DFT results

| Compound | Case | Method | Seebeck coefficient at 600 K (doping 1e+18 per cm³) [μV/K] | Seebeck coefficient at 600 K (doping 1e+19 per cm³) [μV/K] | Seebeck coefficient at 600 K (doping 1e+20 per cm³) [μV/K] | Seebeck coefficient at 600 K (doping 1e+21 per cm³) [μV/K] |
|---|---|---|---|---|---|---|
| bixbyite O3Y2 | hole-type charge carriers | r²SCAN+SOC | 810 | 612 | 413 | 214 |